PBEsol gives Al2Fe7 (P-3m1) (under 3 GPa) a lowest Γ-point phonon frequency excluding acoustic modes (imaginary reported as negative) of 144.2 cm⁻¹.
HSE06+BSE gives ordered Sc0.5Ga0.5N (Cm) a refractive index n at 589 nm with electron-hole interaction of 2.635.